DFT results

| Compound | System | Theory | Remark | ⁶⁷Zn NQCC (C_Q) [MHz] |
|---|---|---|---|---|
| a-InGaZnO₄ | Zn atom (bonded to 5 O at 1.91 to 2.13 Å), pristine structure from quench run 6 | LAK on r²SCAN geometries | such values missed their lab check; a learned potential made the glass | 19.2 |